DFT results

InGaZnO₄ (amorphous, 6.9 surface OH per nm²), Si atom (bonded to H and 3 N, and to O of the surface) of intact adsorbed SiH(NMe2)3, coverage 0.86 per nm²
functional: HSE06 ΔSCF on r2SCAN+rVV10 geometries
remark: its lab check passed, but had no case like this; one small patch, and a learned potential made the glass; the surface is metastable, as it has a lower form; at best metastable, as a reacted form is lower
core-level Si 2p3/2 binding energy (from the vacuum level of the adsorbate-free surface, calibrated to one measured line): 106.18 eV